Simulation summary

We ran DFT-PBEsol on the tin–vacancy pair moving on the nickel sublattice in fcc Ni (path: the lowest for long-range travel) (remark: the same calculation in RPBE missed its lab check) and found that its pressure derivative of the migration barrier, dE_m/dP is 1.8 Å³, its lowest slope of migration energy vs. tensile biaxial strain in the (111) plane among hop orientations is -45 meV/%, its strain derivative of the migration barrier for biaxial strain in the (111) plane (tensile positive), maximum over orientations is -25 meV/%, its lower limit over orientations of the slope of hopping barrier versus tensile strain, uniaxial loading along [100] is -93 meV/% and its (∂E_m/∂ε)_max over orientations, uniaxial stress along [100], tension positive is 49 meV/%.
We ran rev-vdW-DF2 on monolayer GaSe-type AlTe on a polar monolayer of α-In2Se3-type In2S3 (1×1 on 1×1 cells, the polar layer strained to fit, as the polar layer's dipole switches from away from GaSe-type AlTe to toward it) (remark: not checked against measurements; rough, as the gap is nearly or fully closed; sensitive to the choice of valence shells) and found that its energy change ΔE is 3.24 meV Å⁻².
When vacancy-compensated Al-doped ZnO in the layered hexagonal phase, kept flat, with 8.33% Al and 4.17% vacancies per cation site (zero external stress, random alloy modelled by one Zn42Al4O48 SQS) is calculated with HSE06 on r2SCAN+rVV10 geometries (remark: not checked against measurements), the valence-band-edge shift from the wurtzite phase, referenced to the anions is -0.23 eV and the ΔE_c relative to wurtzite (anion-aligned) is 0.07 eV.
We ran LAK on r2SCAN geometries on an O atom (neighbours Ga at 1.87 Å (which has 4 O), Ga at 1.95 Å (5 O), Ga at 1.98 Å (4 O); 2.55 Å from the defect) at an O vacancy holding one H (charge -1; as H on metal; the missing O was bonded to 3 Ga; nearest metals Ga at 1.6 Å, Ga at 1.7 Å, Ga at 2.2 Å, Ga at 3.2 Å and Ga at 3.3 Å) in amorphous Ga-Zn-O with Ga:Zn = 5:1 (remark: such values missed their lab check; a learned potential made the glass; metals trap two of the electrons) and found that its C_Q (e²qQ/h) of ¹⁷O is 5.36 MHz and its electric-field-gradient (EFG) asymmetry η is 0.71.
When a Zn atom (bonded to 4 O; to 5 O without the defect; 3.30 Å from the defect) at interstitial H (charge -1; as H on metal; nearest metals In at 1.9 Å, In at 2.0 Å, In at 2.2 Å, In at 3.0 Å and Zn at 3.3 Å) in amorphous In-Zn-O with In:Zn = 2:1 is calculated with LAK on r2SCAN geometries (remark: such values missed their lab check; a learned potential made the glass; usually not the lowest form at this charge; includes a lasting rearrangement of the glass), the ⁶⁷Zn quadrupole coupling C_Q (eQV_zz/h) is 18.7 MHz.
We ran DFT-r2SCAN on W on Hf's site near the interface of monoclinic HfO2(001) on amorphous SiO2 (1.1 Å into monoclinic HfO2 from interface 2, site bonded to 7 O) (remark: one site in one model; the same calculation in HSE06 missed its lab check) and found that its ε(+2/+1) − E_VBM (monoclinic HfO2) is 2.48 eV, its ε(+1/0) − E_VBM (monoclinic HfO2) is 3.08 eV and its ε(0/-1) − E_VBM (monoclinic HfO2) is 4.41 eV.
When Al-terminated NiAl(100) with an adlayer of P atoms (A = 1.0 nm²) is calculated with RPBE//rev-vdW-DF2 (remark: not checked against measurements), the mean energy of formation per adsorbate from PH3(g) and H2(g) at 14.1 per nm² is -0.26 eV.
We ran G0W0@ωB97X-D3(BJ)//ωB97X-D3(BJ) on gaseous SiF2Br (name: bromodifluorosilyl radical) (remark: not checked against measurements) and found that its electron binding energy of occupied level 13, numbered downward from the highest with degenerate levels taken together is 37.8 eV and its electron binding energy of occupied level 14, numbered downward from the highest with degenerate levels taken together is 38.3 eV.
When a single Au adatom on Ru(0001) under 3% of biaxial compression is calculated with transition-state theory on r2SCAN+rVV10 (remark: not checked against measurements; only a scale, as the barrier is under 3 kT), the adatom hop rate per path along the easy diffusion direction at 250 °C is 1.1e+11 s⁻¹ and the adatom hop rate per path along the easy diffusion direction at 400 °C is 1.8e+11 s⁻¹.
We ran r2SCAN+rVV10 on Nd:HfO2 in the non-polar Pbcn phase, with Nd on 6.25% of cation sites and compensating V_O on 1.56% of O sites (ε_xx = ε_yy = +2% referred to the polar phase's (111) plane, this phase's own lowest-energy orientation, one SQS realization, Hf30Nd2O63) and found that its average AIM (Bader) charge of Nd is 2.22 e, its average AIM (Bader) charge of Hf is 2.73 e and its average AIM (Bader) charge of O is -1.37 e.
We ran r2SCAN on HSE06 geometries on a nitrogen-on-oxygen antisite defect paired with a boron-on-silicon substitution in orthorhombic Si2N2O (Cmc21) (charge 0, spin 1, about C1 symmetry, nucleus: B with 4 N at 1.55 to 1.59 Å, part of the defect, 1.59 Å from the atom with the most spin) (remark: in a test radical the isotropic part was over 25% off the all-electron value) and found that its ¹¹B isotropic HFCC is -18.3 MHz and its ¹¹B anisotropic hyperfine constant b (A∥ = a + 2b) is 2.02 MHz.
When a Zn atom (bonded to 3 O; to 4 O without the defect; 3.00 Å from the defect) at an O vacancy holding two H (charge +2; as one H on metal and a hydroxyl; the missing O was bonded to 1 In and 3 Zn; nearest metals In at 1.9 Å, Zn at 2.2 Å, Zn at 2.2 Å, Zn at 2.3 Å and In at 3.3 Å) in amorphous In-Zn-O with In:Zn = 1:3 is calculated with DFT-r2SCAN (remark: not checked against measurements; a learned potential made the glass; without the cell's charged background, about 0.2 eV higher per unit of positive charge; with the core hole its sign may differ), the initial-state contribution to the Zn 1s binding energy shift from the average over Zn atoms in the defect-free film is 0.79 eV and the Zn 1s binding energy shift without final-state effects, relative to the same atom in the absence of the defect is 0.04 eV.
We ran DFT-r2SCAN on an In atom (with a share of the trapped electrons; neighbours O at 2.10, 2.14 and 2.34 Å; H at 2.43 Å; nearest metal Ga at 2.48 Å; 1.84 Å from the defect) at an O vacancy holding one H (charge -1; as H on metal; the missing O was bonded to 1 In and 2 Ga; nearest metals In at 1.8 Å, Ga at 2.0 Å, Ga at 2.2 Å, Ga at 3.3 Å and Ga at 3.5 Å) in amorphous In-Ga-O with In:Ga = 1:5 (remark: such values missed their lab check, which had only other elements; a learned potential made the glass; metals trap two of the electrons, and in HSE06 such forms are almost never as stable as charge +1) and found that its ¹¹⁵In quadrupole coupling C_Q (eQV_zz/h) is -459 MHz and its electric-field-gradient (EFG) asymmetry η is 0.60.
We ran DFT-r2SCAN on a freestanding 1.14 nm (001) film of tetragonal TaP (I41md) (asymmetric slab of 8 atomic layers, ordered O adlayer (9 atoms/nm²) on the Ta-terminated top surface) and found that its adsorbate height h_O measured from the film's topmost atom is 1.06 Å and its d_min(O_ads–Ta) is 1.97 Å.
When the reaction La-O + H2 → La-H + H-O of one molecule with one La-O bond in amorphous phase of La2O3 (one typical bond, r = 2.41 Å, θ(La–O–La) = 104°/122° to it, nearest neighbors of attacked La: 7 O, of leaving O: 3 La) is calculated with transition-state theory on r2SCAN+rVV10 (remark: not checked against measurements; a learned potential made the glass; other bonds change too; the search is unsure in glasses with a metal; the attacked bond doesn't fully break; includes a lasting rearrangement of the glass; the product is barely a minimum; no tunnelling or back reaction), the base-10 logarithm of the per-bond reaction rate in s⁻¹ under equilibrium with the gas phase (p = 1 bar, T = 400 °C) is -1.1 and the base-10 logarithm of the per-bond reaction rate in s⁻¹ under equilibrium with the gas phase (p = 1 bar, T = 900 °C) is 2.1.
We ran r2SCAN + T-matrix and Boltzmann transport on a manganese-on-zinc substitution in rhombohedral GaInZnO4 (R3m) (ordered approximant, 1e20 defects/cc, each with charge +3 and 2 unpaired e⁻, excl. free-carrier scattering, directional avg.) (remark: this method missed its lab check on dopants that give free carriers; the defect's scattering is probably a little low; leaves out scattering by the defect's spin or reorientation; the real, disordered material conducts heat much less well) and found that its k_L (T = 300 K, boundary scattering length 20 nm) is 4.29 W m-1 K-1, its k_L (T = 300 K, boundary scattering length 100 nm) is 6.61 W m-1 K-1 and its k_L (T = 300 K, boundary scattering length 1000 nm) is 10.6 W m-1 K-1.
When an O atom (bonded to 2 In and 2 Zn; 2.59 Å from the defect) at interstitial H (charge -1; as a hydroxyl; nearest metals Zn at 2.4 Å, Ga at 2.4 Å, In at 2.7 Å, Zn at 2.8 Å and Zn at 2.8 Å) in amorphous In-Ga-Zn oxide (In:Ga:Zn = 1:3:2) is calculated with DFT-r2SCAN (remark: such values missed their lab check; a learned potential made the glass; metals trap two of the electrons, and in HSE06 such forms are almost never as stable as charge +1), the C_Q (e²qQ/h) of ¹⁷O is 1.68 MHz and the electric-field-gradient (EFG) asymmetry η is 0.77.
When an F atom (in F3S; bonded to S; F-S 1.60 Å) of reacted SF6 (split into F3S (on Ge), F (on Ge) and 2 × F (on Si)) on bare Si0.5Ge0.5(100), with buckled dimers (p(2×2)) (coverage 0.82 per nm²) is calculated with PBEsol ΔSCF on r2SCAN+rVV10 geometries (remark: its lab check passed, but had no case like this; one random arrangement of the alloy; other products may be lower; less sure, as electrons probably drifted into a level that the hole pulls down), the F 1s binding energy (referenced to the vacuum level of the adsorbate-free surface, calibrated to one measured line) is 690.91 eV.
We ran DFT-r2SCAN on orthorhombic Pmc2₁ MgZnO2 with F at 2.6×10²¹ cm⁻³ on 6.25% of O sites (ordered alloy, periodic array of neutral dopants, site beside 2 Mg and 2 Zn, at the undoped r2SCAN lattice, site symmetry m, no spin-orbit coupling) (remark: not checked against measurements; another form is close in energy, and other methods may prefer it) and found that its Fermi velocity relative to that of the undoped band, corrected for supercell zone folding is 0.99, its Bloch character of the unfolded band at the Fermi energy is 95 %, its F-derived fraction of the band at the Fermi level E_F is 2.6 % and its contribution of the replaced host atom to the band at the Fermi surface before doping is 3.6 %.
When yttrium-doped Hf0.75Zr0.25O2 in the polar Pca2_1 phase, Y on 12.5% of cation sites with compensating V_O on 3.12% of O sites (stress-free, one Hf21Zr7Y4O62 SQS, monodomain, 1 = long axis, 3 = polarization direction with fluorite as the nonpolar reference) is calculated with r2SCAN+rVV10 (remark: not checked against measurements), the elastic stiffness C11 is 347 GPa, the elastic stiffness C22 is 384 GPa, the elastic stiffness C33 is 389 GPa, the elastic stiffness C23 is 133 GPa, the elastic stiffness C13 is 118 GPa and the elastic stiffness C12 is 149 GPa.
When an iron-on-indium substitution in cubic InP (F-43m) (net charge -1, electron spin 2, approximately tetragonal D_2d symmetry) is calculated with PBEsol on HSE06 geometries (remark: a mean over unlike nuclei or directions; another electronic state than HSE06's), the total iron spin population is 3.30 electrons, the total indium spin population is 0.21 electrons and the total phosphorus spin population is 0.48 electrons.
When Te on Si's site next to Te on Si's site in diamond cubic Si (Fd-3m) (charge +1, spin 1/2, about C3v symmetry, nucleus: Si with 4 Si at 2.34 to 2.36 Å, 5.75 Å from the atom with the most spin, mean of 3 alike) is calculated with DFT-HSE06 (remark: probably depends on the cell's size; the isotropic part lacks core polarization), the ²⁹Si a_iso is -17.8 MHz and the axial component b of the ²⁹Si hyperfine tensor (A∥ = a + 2b) is -0.33 MHz.
When the aqueous cleavage of the Ge-Si bond of Ge(OH)-Si at a corner of a ten-atom cage cut from silicon and capped with H, as on a (111) face, with Si elsewhere (a cluster model of SiGe) by HF (3 further explicit waters, etchant at 1 mol/L, a second alternative to the lowest path found, direct path with no adduct) is calculated with ωB97M-V/SMD//B3LYP-D4 (remark: this method missed its lab check; rough, as a constrained structure stands in for a saddle; ωB97M-V's barriers for Ge and SiGe are far above those from measured etch rates), the Δ‡G at 25 °C (greatest increase from the reactants or any preceding local minimum) is 153.2 kJ mol⁻¹.
When gaseous Ni(CH3)2 is calculated with ωB97X-D3(BJ) (remark: a ground state's spin is unsure), the electric dipole magnitude is 1.39 D.
We ran HSE06 + transition-state theory with a kT/h prefactor on a regular As-As bond near the interface of Al2O3 on As-terminated In0.5Ga0.5As(001) (1.2 Å into the In0.5Ga0.5As from interface 2, the lower As-terminated (001) face of In0.5Ga0.5As against Al2O3, total charge 0, reaction: among the atoms of As-As + HF, a step that breaks As-H, As-As and Al-F and forms As-As, As-H, Al-O, Al-F, O-Al and Al-F) (remark: one path at one site in one model; a more direct path may be much lower; not checked against measurements) and found that its decadic logarithm of the forward rate constant in 1/s, corrected for zero-point energy, at 125 °C is -2.1, its decadic logarithm of the forward rate constant in 1/s, corrected for zero-point energy, at 400 °C is 4.3, its zero-point-corrected log10 of the reverse reaction rate in s⁻¹ at 125 °C is -14.3 and its zero-point-corrected log10 of the reverse reaction rate in s⁻¹ at 400 °C is -3.0.
When the band of the O-H stretch of hydrogen-bonded OH bonded to Si (one mode per cell) at the reacting site after the step O-Ru(C5H5)* + HCOOH → O-Ru(O2CH)* + CpH (earlier: RuCp2 binds at O-H and loses Cp as CpH) on α-cristobalite SiO2(101) with a single-silanol density of 4.9 nm⁻² (simulation cell of 1.6 nm²) is calculated with rev-vdW-DF2 (remark: such values missed their lab check in r2SCAN+rVV10; the product may have lower forms), the harmonic vibrational frequency is 3339 cm⁻¹.
When SiCl4* on Si-terminated PtSi(011) (b < a < c) at a preadsorbed Pt coverage of 10.1 nm⁻² (A = 1.58 nm²) is calculated with rev-vdW-DF2, the net adsorbate charge (Bader partitioning of the electron density) is 0.04 e, the ΔWF on adsorption is -0.40 eV and the ω_max of the adsorbate (harmonic) is 600 cm⁻¹.
When an In atom (bonded to 6 O; 3.28 Å from the defect) at an O vacancy with one H 2.3 Å away (charge -1; as H on metal; the missing O was bonded to 3 In and 1 Ga; the metals nearest to the vacant site are Ga at 1.8 Å, In at 2.1 Å, In at 2.3 Å, In at 2.7 Å and Zn at 3.0 Å) in non-crystalline In–Ga–Zn oxide with [In]:[Ga]:[Zn] = 3:1:2 is calculated with DFT-r2SCAN (remark: such values missed their lab check, which had only other elements; a learned potential made the glass; the structure isn't a minimum in HSE06; it may ionize in a larger cell; metals trap two of the electrons, and in HSE06 such forms are almost never as stable as charge +1), the ¹¹⁵In quadrupole coupling C_Q (eQV_zz/h) is -256 MHz and the electric-field-gradient (EFG) asymmetry η is 0.34.
When a 5-atom Ni cluster on bare rutile TiO2(110) (unreacted with the surface) is calculated with r2SCAN+rVV10 (remark: this method missed its lab check; depends on the slab's thickness), the energy difference between heaped or upright and flat-lying structures (former minus latter) is -0.28 eV.
We ran r2SCAN+rVV10 on rev-vdW-DF2 geometries on an ordered monolayer of the sulfonic acid C10H5F17O3S (R-SO3H → RSO3* + H*, R = 1H,1H,2H,2H-perfluorodecyl, H* on a surface anion) on bare α-Al2O3(1-102) (remark: not checked against measurements; a small difference, which magnifies errors) and found that its energy change per molecule added on taking the packing density from 2.05 to 2.74 per nm² (negative if energy is released) is -4.4 eV and its energy change per molecule added on taking the packing density from 2.74 to 3.08 per nm² (negative if energy is released) is -3.8 eV.
We ran PBEsol on r2SCAN+rVV10 geometries on a zero-bias junction of w-ZnO(0001) with N-terminated ZrN(111) on both sides (8-cation-layer monodomain film, abrupt interfaces, NaCl-type ZrN strained to match) (remark: the same calculation in r2SCAN+rVV10 missed its lab check; carriers spilled into the film in r2SCAN+rVV10, so barriers and fields reflect a pinned band edge, not the interface; includes any change in the interface's bonding) and found that its switching-induced shift of the electron injection barrier (P away from minus toward the electrode) is 1.17 eV.
We ran optB88-vdW//rev-vdW-DF2 on the SiH3SiH2SiH2 adsorbate on the silicon-terminated (10-12) face of TaSi2 already covered by 11.8 additional silicon atoms per square nanometer (A = 1.53 nm²) (remark: the same calculation in rev-vdW-DF2 missed its lab check on clean surfaces) and found that its formation energy (reference species: SiH4(g), H2(g)) is -1.10 eV.